Q: What does r2SCAN meta-GGA give for Sr2AlRhO6 (space group Fm-3m)?
A: The theoretical E_gap is 0.0 eV.